Computed values

Crystal; Space group; Method; Modulus of rigidity [GPa]; Modulus of elasticity in tension [GPa]; Poisson's ratio ν; D_calc [g/cm^3]; B [GPa]; Universal elastic anisotropy index; experiment
orthorhombic MnS4Sb2; -; DFT (r2SCAN); 19.1; 47.2; 0.24; 4.38; 26.7; 1.2; density 4.512 g/cm³ (single crystal, 295 K, X-ray density, single-crystal X-ray diffraction)
KV6O11; P21; r²SCAN+U; 72.6; 192; 0.32; 4.52; 177; 1.1; -